DFT results

| formula | system | theory | remark | result |
|---|---|---|---|---|
| Ni(111) bonded to Pt-terminated PtCoO₂(0001) | - | r2SCAN+rVV10 | - | work of separation 5.49 J/m²; work of adhesion (at most twice the metal's surface energy) 4.94 J/m²; contact angle 0 degrees; spacing 2.18 Å |
| K₀.₅Na₀.₅Ta₀.₇₅Sb₀.₂₅O₃/Sr₀.₅Pb₀.₅Hf₀.₅Ge₀.₅O₃ heterostructure on NdGaO₃(001) | - | a dielectric-dependent hybrid with spin–orbit coupling | - | hole barrier from the first layer into the second -1.419 eV; calculated first layer's gap 4.578 eV; calculated second layer's gap 4.075 eV |
| Mn₂Au(110) deposited on KDyS₂(0001) | - | r2SCAN+rVV10 with HSE06 band edges | this method failed a lab check: a barrier's change between two metals on one substrate; 4f levels left out | electron barrier 2.90 eV; hole barrier 0.26 eV |
| B in place of Ga or In at the interface of In0.5Ga0.5P on GaAs(001) | 1.56×10¹⁴ per cm² | hybrid DFT (HSE06) | - | energy relative to the main interface site (in place of Ga, in the interior of GaAs) 0.09 eV; energy relative to the main interface site (in place of Ga, in the fourth atomic layer of GaAs) 0.01 eV; energy relative to the main interface site (in place of Ga, in the first atomic layer of In0.5Ga0.5P) 0.00 eV; energy relative to the main interface site (in place of Ga, in the interior of In0.5Ga0.5P) 0.08 eV |
| α-W(110)/BaB₂Se₆(001) junction | - | r2SCAN+rVV10 | - | shortest distance across 2.48 Å; interface dipole -0.12 eV |
| Au(001)/InP(001) interface with Be on the In site | areal density 1.43 × 10¹⁴ cm⁻² | hybrid DFT (HSE06) | an idealized interface; the same calculation in r2SCAN failed its lab check on Si and Ge | energy relative to the main interface site (in place of In, in the interior of InP) 0.72 eV; energy relative to the main interface site (in place of In, in the third atomic layer of InP) 0.00 eV |
| Fd-3m La2Hf2O7(110) on Pnma Sb2S3(100) | - | r2SCAN+rVV10 | - | work of separation 0.61 J/m²; shortest distance across 2.11 Å; interface dipole -0.80 eV |
| Al0.375Ga0.625N/Al0.75Ga0.25N on Al0.5625Ga0.4375N(0001) | - | HSE06 with spin–orbit coupling | - | electron barrier from the first layer into the second 0.505 eV; calculated first layer's gap 4.073 eV; calculated second layer's gap 4.826 eV |
| P-4m2 AlInP2(100) [zincblende (110)] on I-42d ZnSnAs2(110) | - | r2SCAN+rVV10 with dielectric-dependent hybrid r2SCAN band edges | not checked against measurements | valence offset (film less substrate) -0.92 eV; conduction offset (film less substrate) 0.83 eV |
| Ta(110) deposited on cubic LaAlO₃(110) | - | r2SCAN+rVV10 with HSE06 band edges | this method failed a lab check: a barrier's change between two metals on one substrate | electron barrier 0.46 eV; hole barrier 4.41 eV |
| Pt(001)/GaN(0001) contact with an interfacial H interstitial | areal density 1.42 × 10¹⁴ cm⁻² | hybrid DFT (HSE06) | the reference site may not be converged; a lone dopant may differ; an idealized interface; the same calculation in r2SCAN failed its lab check on Si and Ge | segregation energy (from the interior of GaN) -2.47 eV; segregation energy (from the interior of Pt) -0.68 eV; partition energy (inside Pt less inside GaN) -1.79 eV |
| Au(110)/Bi₁₂SiO₂₀(110) junction | - | r2SCAN+rVV10 | - | shortest distance across 2.28 Å; interface dipole 1.24 eV |